RPBE//rev-vdW-DF2 predicts that the splitting of adsorbed Al(acac)(CH₃) into Al(acac)* and CH₃* on the (101̄1) surface of ruthenium (acac: acetylacetonate) (remark: this method puts whole depositions too far uphill) has a reaction energy for separately adsorbed reactants and products of 0.36 eV.

rev-vdW-DF2 gives the reaction SiH3Cl* → SiH2Cl* + H* on Si-terminated tetragonal WSi2(112) precovered with 4.0 N(CH3)2 per nm² (1.24 nm² cell) (remark: not checked against measurements) a reaction energy for separately adsorbed reactants and products of -0.64 eV.

optB88-vdW//rev-vdW-DF2 predicts that the elementary step cyclo[C(CH₃)CH(O)CHCCH]* + O* -> cyclo[C(CH₃)CCCHCH(O)]* + OH* on the Ir(100) surface (remark: not checked against measurements) has a reaction energy for separately adsorbed reactants and products of -0.09 eV.

r2SCAN+rVV10//rev-vdW-DF2 gives the reaction Cu(iPr-amd)* → Cu(CH3CH(CH3)NC(CH3)NC(CH3)CH3)* + H* on Al/Cu-terminated θ-CuAl2(101) (iPr-amd: N,N'-diisopropylacetamidinate) (remark: this method puts whole depositions too far uphill) a reaction energy for separately adsorbed reactants and products of 0.61 eV.

rev-vdW-DF2 predicts that the reaction SiHC(CH3)(NCH3)2* → Me-amd* + SiH* on Co(0001) (Me-amd: N,N'-dimethylacetamidinate) (remark: not checked against measurements) has a reaction energy for separately adsorbed reactants and products of -1.61 eV.

rev-vdW-DF2 gives AlH₂(CH₂CHCH₂)* → AlH₂* + CH₂CHCH₂* on Al-terminated Ni₂Al₃(101̄1) (remark: this method puts whole depositions too far uphill) a reaction energy for separately adsorbed reactants and products of -0.39 eV.

r2SCAN+rVV10 predicts that the reaction B-N + HBr → B-Br + H-N of one molecule with one B-N bond in amorphous SiBCN with 8% H (modelled as Si28B24N54C8H10) (at one 1.43 Å bond picked as typical, with the attacked B bonded to 2 N and 1 C, and the leaving N to 2 B and 1 Si at angles of 107° and 120° to the bond) (remark: this method missed its lab check on reaction energies; the glass is a bond-switching model; other bonds change too; this glass's gap and easiest reactions may be those of defects; the attacked bond doesn't fully break) has an energy of reaction from the separated gas molecule and glass, negative when energetically favored of 1.03 eV.

optB88-vdW//rev-vdW-DF2 gives the surface reaction cyclo[CH₂CH₂CH₂CHCH₂CH₂CHCH](ads) → cod(ads) + H(ads) on Rh(100) (cod: 1,5-cyclooctadiene) (remark: not checked against measurements) a reaction energy for separately adsorbed reactants and products of -0.29 eV.

rev-vdW-DF2//r2SCAN+rVV10 gives the etch step (*O)(*Si)(*SiF)SiF + F(g) → (*O)(*SiF)SiF2 + *Si• (F• breaking the Si-Si back bond; O inserted in one of its back bonds) on Si(100) 2×1 with both atoms of every dimer bearing one F (simulation cell with a 1.18 nm² cross-section parallel to the surface) (remark: not checked against measurements; its electronic state is in doubt) a reaction energy from the separated reactants to the product of -4.52 eV.

r2SCAN on r2SCAN+rVV10 geometries predicts that the reaction Si-C + H2S → Si-SH + H-C of one molecule with one Si-C bond in amorphous SiOCN network in which 11% of the atoms are hydrogen (simulation cell Si₄₀O₄₀N₁₈C₁₀H₁₄) (at one 1.98 Å Si–C bond chosen for both a low-energy transition state and a low-energy product, with the attacked Si bonded to 2 O, 1 N and 1 C and the leaving C bonded to 2 H and 2 Si at 97°, 109° and 140° to the bond) (remark: the same calculation in r2SCAN+rVV10 missed its lab check on reaction energies; the glass is a bond-switching model; includes a lasting rearrangement of the glass) has an energy of reaction from the separated gas molecule and glass, negative when energetically favored of -2.16 eV.

r2SCAN on r2SCAN+rVV10 geometries predicts that the reaction Si-O + HBr → Si-Br + H-O of one molecule with one Si-O bond in a-Hf₂Si₂O₅N₂ (typical-bond average, N = 3) (remark: the same calculation in r2SCAN+rVV10 missed its lab check on reaction energies; a learned potential made the glass; the search is unsure in glasses with a metal; many such bonds gave no path; at some sites the attacked bond doesn't fully break) has an energy of reaction from the separated gas molecule and glass, negative when energetically favored of 1.40 eV.

rev-vdW-DF2 on r2SCAN+rVV10 geometries gives the reaction Si-O + H2S → Si-SH + H-O of one molecule with one Si-O bond in Si₄₂C₁₀O₆₄ model of amorphous silicon oxycarbide containing 9 at.% carbon and no hydrogen (one representative site, d(Si–O) = 1.67 Å, ∠Si–O–Si = 131°, attacked Si bound to 3 O + 1 C, leaving O to 2 Si) (remark: the same calculation in r2SCAN+rVV10 missed its lab check on reaction energies; the glass is a bond-switching model) an energy of reaction from the separated gas molecule and glass, negative when energetically favored of 1.58 eV.

rev-vdW-DF2//r2SCAN+rVV10 gives the etch step *YBr + HBr(g) → *YBr-Br + H (on 1 O) (HBr splitting its H-Br bond; once the site has reacted with 1 HBr) on pristine bixbyite Y₂O₃(111) (computational cell spanning 1.94 nm² in the surface plane) (remark: not checked against measurements) a reaction energy from separated reactants to product of -1.49 eV.

rev-vdW-DF2 gives the reaction Ti(N(CH3)2)3Cp(NH)* → Ti(HN(CH3)2)(N(CH3)2)2CpN* on N/Ti-terminated TiN(100) (remark: this method puts whole depositions too far uphill) a reaction energy for separately adsorbed reactants and products of 0.09 eV.

ωB97M-V//r2SCAN+rVV10 gives the ligand transfer F* + Si(CH3)4 → CH3* + SiF(CH3)3, which hands CH3 to a top Ga atom (originally bonded to 5 F) on amorphous GaF₃ (simulation cell with a 1.39 nm² cross-section parallel to the surface) (remark: not checked against measurements; one site of one small amorphous model; the product has a lower form) a ΔE_rxn (separated reactants → separated products) of 0.35 eV and a product desorption energy of 1.37 eV.

r2SCAN+rVV10 gives the reaction BCl* → B* + Cl* (decomposition of an adsorbed fragment; the group's Cl moves to a surface Ge atom that is bonded to its site) bridging neighbouring atoms of two dimers in one row (Ge and Ge) on Ge(001)-(2×1) with no spectator adsorbates around the reaction site (cell cross-section 2.56 nm² parallel to the surface) (remark: not checked against measurements; the reference surface relaxed to a lower form; the surface rearranged as it relaxed) a reaction energy of 0.56 eV.